Q: What does PBEsol give for LaAgW2O8 [C2/m] (-2% biaxial strain in the (001) plane)?
A: The largest O–ligand distance in the first coordination shell is 2.117 Å and the out-of-plane strain normal to (001) is 2.162 %.

Q: What does PBEsol give for AlGaPSb [R3m]?
A: The formation energy from the elements is -0.18 eV atom⁻¹.

Q: What does r²SCAN give for CuPbRb₂Br₆ [Fm3̄m]?
A: The calculated density is 4.655 g/cc, the ⟨d_NN⟩ is 2.873 Å, the lattice constant a is 10.95 Å and the avg. NN distance at the Rb site (12 neighbors) is 3.876 Å.

Task: estimate the PBEsol result for CdSnSSe [R3m].
Answer: calculated direct gap E_g,dir 1.201 eV